## GeSbTe3 in R-3, nanosheet, 1 layer
r2SCAN+D3(BJ) results
electron affinity χ: 4.08 eV

## Pb4GeTe5 in I4, (110) slab, 14.2 Å film
HISS results
electron affinity χ: 3.26 eV

## Ba2HfS2Se2 in I4/mmm, (100) slab, 12.3 Å film
r2SCAN+rVV10 results
electron affinity χ: 3.57 eV

## Sr2CaI6, nanosheet
DFT-HSE06 results
electron affinity χ: 2.30 eV

## Hg2Zn2SeTe3 in P3m1, (11-20) surface, 6.6 Å film
HSEsol results
electron affinity χ: 3.82 eV

## Cs5HF4 in I4/m, (110) slab, 20.1 Å film
HSE12s results
electron affinity χ: 0.53 eV

## ScSiSe3 in R-3, nanosheet, 2 layers
rMS-RPBEl results
electron affinity χ: 4.62 eV

## Na4AgI5 in R-3m, (11-20) slab, 4.5 Å film
HSE12 results
electron affinity χ: 2.18 eV

## ordered HfSTe0.75Se0.25, nanosheet
DFT-r2SCAN results
electron affinity χ: 4.83 eV

## Sr2RuH6 in Fm-3m, (111) surface, 13.0 Å film
DFT-HSE06 results
electron affinity χ: 0.73 eV

## InGa5N6 in C2, (100) slab, 14.6 Å film
DFT-r2SCAN results
electron affinity χ: 4.47 eV

## ordered HfS1.5Te0.5 in C2/m, nanosheet, 1 layer
DFT-r2SCAN results
remark: doubtful
electron affinity χ: 4.98 eV

## Sr3As2 in P-3m1, (0001) surface, 20.2 Å film
WC results
electron affinity χ: 1.23 eV

## LaAuSn in F-43m, (110) slab, 4.9 Å film
DFT-HSE06 results
electron affinity χ: 2.74 eV

## Sr3SSe2 in Immm, (010) slab, 6.1 Å film
DFT-HSE06 results
electron affinity χ: 1.61 eV

## ordered Mg0.2Cd0.2Zn0.6Te in Imm2, (100) slab, 6.6 Å film
DFT-r2SCAN results
electron affinity χ: 3.54 eV

## ordered Sn0.6Ge0.4Se2 in C2/m, nanosheet, 1 layer
PBEsol+D3(BJ) results
electron affinity χ: 5.38 eV

## GdCuO2 in R-3m, (11-20) surface, 3.6 Å film
DFT-HSE06 results
electron affinity χ: 1.73 eV

## CsIBr2 in R-3m, (11-20) slab, 9.6 Å film
rev-vdW-DF2 results
electron affinity χ: 4.31 eV

## CdHg2Se2Te in Cmc21, (110) slab, 19.8 Å film
r2SCAN+D3(BJ)-ATM results
electron affinity χ: 4.80 eV

## Pb3Sn2S3Se2 in I4mm, (100) surface, 8.4 Å film
optPBE-vdW results
electron affinity χ: 3.72 eV

## SrCF in C2/m, (010) surface, 6.1 Å film
vdW-DF3-opt1 results
electron affinity χ: 1.38 eV

## Pt3PdS8 in R-3m, nanosheet, 2 layers
rev-vdW-DF2 results
electron affinity χ: 5.47 eV

## ordered Cd0.25Hg0.5Zn0.25S in P3m1, (11-20) slab, 8.1 Å film
DFT-r2SCAN results
electron affinity χ: 4.42 eV